Calculated properties

trinickel aluminide (Ni₃Al) (Pm-3m), Br trapped at a vacancy of Ni, Br with 8 Ni and 4 Al neighbors | r2SCAN (remark: run without spin, though r2SCAN would give the crystal moments; rough, from a coarse k-mesh) | V_rel: 9.3 Å^3
zinc-blende GaAs (F-43m), Mg on Ga's site next to a vacancy of As, in its lowest form at each charge | HSE06 (remark: the spin is unsure) | relaxation volume for q = -2, EF at the VBM: -19.6 Å^3 | defect relaxation volume in charge state -2 at EF = E_CBM: -57.1 Å^3 | biaxial strain coefficient of the defect formation energy ((001) plane, tensile positive), lowest value over all orientations, charge state -2, Fermi energy at the valence-band edge: 34 meV/% | max. slope of formation energy vs. (001) biaxial tensile strain across orientational variants of the defect, q = -2, EF = VBM: 236 meV/% | minimum ∂E_form/∂ε over orientations, uniaxial tension along [110] with lateral relaxation, charge state -2, Fermi level at Ev: -13 meV/% | max ∂E_form/∂ε for [110] uniaxial stress, tension positive, maximum taken over orientations, charge state q = -2, εF = VBM: 138 meV/%
wurtzite AlN (P63mc), Be on Al's site next to Zn on Al's site, in its lowest form at each charge | DD-r²SCAN (remark: the spin is unsure; not checked against measurements) | Ω_rel at q = 0: 2.4 Å^3 | rate of change of formation energy with (001) in-plane biaxial tensile strain at charge 0: -58 meV/% | rate of change of the formation energy with uniaxial-stress tensile strain along [100], q = 0, lowest value over orientations: -22 meV/% | maximum ∂E_form/∂ε over orientations, uniaxial tension along [100] with lateral relaxation, charge state 0: -18 meV/%
4H-SiC (P63mc), Al on Si's site next to Sc on Si's site, in its lowest form at each charge | r2SCAN (remark: the pair may not be bound; not checked against measurements) | relaxation volume for q = -2, EF at the VBM: 13.7 Å^3 | defect relaxation volume in charge state -2 at EF = E_CBM: 13.0 Å^3 | linear strain dependence of the formation energy under in-plane biaxial tension on (001), defect charge -2, Fermi level pinned at the valence band edge: -345 meV/% | minimum ∂E_form/∂ε over orientations, uniaxial tension along [100] with lateral relaxation, charge state -2, Fermi level at Ev: -139 meV/% | max ∂E_form/∂ε for [100] uniaxial stress, tension positive, maximum taken over orientations, charge state q = -2, εF = VBM: -137 meV/%
beta-silicon nitride, C–Ge complex (C_N–Ge_Si), ground-state structure at each charge state q | r2SCAN (remark: not checked against measurements) | Ω_rel at q = 0: 7.9 Å^3
gallium nitride (GaN), Li–Mn complex (Li_Ga–Mn_Ga), ground-state structure at each charge state q | DD-r²SCAN (remark: not checked against measurements) | relaxation volume for q = -2, EF at the VBM: 3.6 Å^3 | defect relaxation volume in charge state -2 at EF = E_CBM: -8.4 Å^3 | linear strain dependence of the formation energy under in-plane biaxial tension on (001), defect charge -2, Fermi level pinned at the valence band edge: -49 meV/% | minimum ∂E_form/∂ε over orientations, uniaxial tension along [100] with lateral relaxation, charge state -2, Fermi level at Ev: -29 meV/% | max ∂E_form/∂ε for [100] uniaxial stress, tension positive, maximum taken over orientations, charge state q = -2, εF = VBM: -10 meV/%
α-quartz silica, Hf–N complex (Hf_Si–N_O), ground-state structure at each charge state q | r2SCAN (remark: not checked against measurements) | relaxation volume for q = +1, EF at the VBM: 13.7 Å^3 | defect relaxation volume in charge state +1 at EF = E_CBM: 28.6 Å^3
monoclinic hafnium oxide (P2₁/c), Lu–Sn complex (Lu_Hf–Sn_Hf), ground-state structure at each charge state q | HSEsol (remark: not checked against measurements) | relaxation volume for q = -1, EF at the VBM: 6.9 Å^3 | defect relaxation volume in charge state -1 at EF = E_CBM: 5.1 Å^3 | linear strain dependence of the formation energy under in-plane biaxial tension on (001), defect charge -1, Fermi level pinned at the valence band edge: -83 meV/% | strain sensitivity of the charged-state formation energy at the VBM, q = -1, uniaxial tensile stress along [100], signed per unit tensile strain: -79 meV/%
cubic yttrium oxide, Zn interstitial (Znᵢ), in the lowest-energy configuration along its migration path | PBEsol (remark: not checked against measurements) | relaxation volume for q = +2, EF at the VBM: 10.4 Å^3 | defect relaxation volume in charge state +2 at EF = E_CBM: 18.6 Å^3
rutile SnO2 (P42/mnm), Ga on Sn's site next to Ta on Sn's site, in its lowest form at each charge | HSEsol (remark: not checked against measurements) | relaxation volume for q = +1, EF at the VBM: -5.3 Å^3 | defect relaxation volume in charge state +1 at EF = E_CBM: 3.2 Å^3
silicon (Si), S–N complex (S_Si–Nᵢ), ground-state structure at each charge state q | DD-r²SCAN | Ω_rel at q = 0: 9.8 Å^3 | biaxial strain coefficient of the defect formation energy ((001) plane, tensile positive), lowest value over all orientations, charge state 0: -118 meV/% | maximum dE_f/dε over defect orientations for biaxial tensile strain in the (001) plane, charge state 0: 8 meV/% | rate of change of the formation energy with uniaxial-stress tensile strain along [110], q = 0, lowest value over orientations: -112 meV/% | maximum ∂E_form/∂ε over orientations, uniaxial tension along [110] with lateral relaxation, charge state 0: 16 meV/%
gallium phosphide (GaP), Cd–N complex (Cd_Ga–N_P), ground-state structure at each charge state q | DD-r²SCAN (remark: not checked against measurements) | relaxation volume for q = -1, EF at the VBM: -12.3 Å^3 | defect relaxation volume in charge state -1 at EF = E_CBM: -9.5 Å^3 | linear strain dependence of the formation energy under in-plane biaxial tension on (001), defect charge -1, Fermi level pinned at the valence band edge: 80 meV/% | minimum ∂E_form/∂ε over orientations, uniaxial tension along [110] with lateral relaxation, charge state -1, Fermi level at Ev: 29 meV/% | max ∂E_form/∂ε for [110] uniaxial stress, tension positive, maximum taken over orientations, charge state q = -1, εF = VBM: 49 meV/%